Computed values

r²SCAN gives Co4NbTi3Si4 [Pm, monoclinic] an average nearest-neighbor distance around Nb (CN = 10) of 2.703 Å and an average nearest-neighbor distance around Ti (CN = 10) of 2.687 Å.
r²SCAN predicts that TaNb3Pt8 [Immm] has an average nearest-neighbor distance around Nb (CN = 10) of 2.782 Å.
r²SCAN predicts that In4Nb3Hf5 [Cm, monoclinic] has an average nearest-neighbor distance around Nb (CN = 10) of 3.041 Å and an average nearest-neighbor distance around Hf (CN = 10) of 3.059 Å.